Simulation summary

r²SCAN+U+rVV10 run on monoclinic NiMg2O3 in C2/m finished: E_form = -2.45 eV/atom